Calculated properties

clean C54-TiSi2(001) slab, B atom (bonded to 4 H and B, and to Ti of the surface) of intact adsorbed B2H6, at a coverage of 0.64/nm²
functional: PBEsol ΔSCF on r2SCAN+rVV10 geometries
remark: not checked against measurements; the thin slab distorts; the surface is metastable, as it has a lower form; at best metastable, as a reacted form is lower
B 1s core-level shift relative to B bonded to 4 H and one B in gas-phase B2H6 after adding the work function of the adsorbate-free surface: -3.16 eV